crystal  space group  system  theory  remark  result
C3PZr4  #166  neutral N interstitial, cell size N_atoms = 32  HSE06  -  mean density of states in a window of roughly ±0.4 eV centred on EF 0.143 states/eV per atom
AgPd6Zn2(010) surface  #69  t_film = 10.9 Å  LDA  doubtful: it includes the strain energy of another functional's geometry  E_surf 2.03 J m⁻²